Computed values

formula & space group & system & functional & remark & isotropic ²⁹Si hyperfine coupling a [MHz] & axial ²⁹Si hyperfine coupling b (A∥ = a + 2b) [MHz] \\
\hline
4H-SiC & P63mc & P on Si's site next to vanadium (V, which isn't a vacancy) on Si's site, 4H polytype, charge 0, spin 1, on the quasi-cubic site of Si and the quasi-cubic site of Si, about C1 symmetry, nucleus: Si with 4 C at 1.85 to 1.90 Å, 3.04 Å from the atom with the most spin & r2SCAN on HSE06 geometries & the isotropic part lacks core polarization & -18.7 & -0.79 \\
c-silicon & - & complex of a vanadium interstitial defect and a substitutional Au atom, charge -1, spin 3/2, about C3v symmetry, nucleus: Si with 4 Si at 2.36 to 2.43 Å and 1 V at 2.72 Å, 2.72 Å from the atom with the most spin, mean of 3 alike & DD-PBE0 on HSE06 geometries & sensitive to the k-mesh; the isotropic part lacks core polarization & 4.65 & -2.71 \\
beta-silicon nitride & P63/m & (Hf_Si + Hf_Si) complex, charge -1, spin 1/2, about C1 symmetry, nucleus: Si with 4 N at 1.68 to 1.74 Å, 3.24 Å from the atom with the most spin & PBEsol on HSE06 geometries & the isotropic part lacks core polarization & -8.09 & -0.61 \\
hafnon (hafnium silicate) & - & vanadium on the Hf site, charge 0, spin 1/2, about D2d symmetry, nucleus: Si with 4 O at 1.63 Å, 2.94 Å from the atom with the most spin, mean of 2 alike & r2SCAN on HSE06 geometries & the isotropic part lacks core polarization & -2.93 & -0.68 \\
α-quartz silica & - & (Li_i + Ge_Si) complex, charge 0, spin 1/2, about C1 symmetry, nucleus: Si with 4 O at 1.61 to 1.63 Å, 3.3 Å from the atom with the most spin & r2SCAN on HSE06 geometries & this charge is never the stable one; the isotropic part lacks core polarization & -10.3 & -0.60 \\
Si2N2O (disilicon dinitride oxide) & Cmc21 & (B_Si + Al_Si) complex, charge -1, spin 1/2, about C1 symmetry, nucleus: Si with 1 O at 1.61 Å and 3 N at 1.74 Å, 4.0 Å from the atom with the most spin & DD-PBE0 on HSE06 geometries & the isotropic part lacks core polarization & -5.05 & -0.92 \\
zinc-blende SiGe & - & vanadium interstitial defect, an ordered alloy, charge +1, spin 2, about Td symmetry, nucleus: Si with 4 Ge at 2.40 Å, 9.91 Å from the atom with the most spin, mean of 12 alike & DD-PBE0 on HSE06 geometries & the ground state is unsure; a mean over unlike nuclei or directions; the isotropic part lacks core polarization & -0.60 & -0.04 \\
h-BN & P63/mmc & Si on B's site next to Si on B's site, at the measured lattice, charge +1, spin 1/2, about C1 symmetry, nucleus: Si with 3 N at 1.69 to 1.71 Å, part of the defect and with the most spin & HSE06 & the isotropic part lacks core polarization & -870 & -61.8 \\